alpha-Ge3N4, H in an interstitial position by hybrid DFT (HSE06) → ε(-1/+1) − Ev 3.39 eV, Ec − ε(-1/+1) 0.41 eV
Cu2HgSiTeS3 (Cm), La on Hg's site by hybrid DFT (HSE06) → ε(0/+1) − Ev 1.20 eV, Ec − ε(0/+1) 0.01 eV
K8At5Br3 (R-3m, rhombohedral), H in an interstitial position by hybrid DFT (HSE06) (remark: further charges may be stable) → ε(-1/+1) − Ev 2.23 eV, Ec − ε(-1/+1) 1.79 eV
8H-SiC (P63mc), Al on C's site, site 2b at 1/3 2/3 0.22 by hybrid DFT (HSE06) (remark: further charges may be stable) → ε(+2/+3) − Ev 0.59 eV, Ec − ε(+2/+3) 2.07 eV, ε(+1/+2) − Ev 0.92 eV, Ec − ε(+1/+2) 1.73 eV, ε(0/+1) − Ev 1.11 eV, Ec − ε(0/+1) 1.54 eV